Computed values

Ir3Li3Si2SnTi3 (Imm2), (100) biaxial strain, ε = +2.25%; r²SCAN; lowest q = 0 optical phonon frequency ν_opt (minus sign if imaginary) 98.45 cm^-1
CrNi (Pmma); HSE06; lowest q = 0 optical phonon frequency ν_opt (minus sign if imaginary) 117.4 cm^-1
Zr2MoPd (P4/mmm), on the lattice of Ti2MoPd; GGA-PBEsol; lowest q = 0 optical phonon frequency ν_opt (minus sign if imaginary) 134.9 cm^-1
MgP2Sn2 (Cmc2_1); GGA-PBEsol; lowest q = 0 optical phonon frequency ν_opt (minus sign if imaginary) 44.29 cm^-1